Calculated properties

Calculations on P_Zn in MgSe2Zn in P-4m2, no. 115 (chemically ordered alloy) with DD-RSH-CAM yield a maximum stable charge state, q_max of 3 e and a lowest thermodynamically stable charge state of -2 e.